[r²SCAN+SOC] A15 PtNb₃ (Pm3̄n, #223), Si_Pt, 1 in 8: N(E) within ~0.4 eV of EF = 0.902 states/eV per atom
[r²SCAN+D3(BJ)] MgSc2Sn (P4/mmm), neutral Sn vacancy, 32-atom cell: N(E) within ~0.4 eV of EF = 0.976 states/eV per atom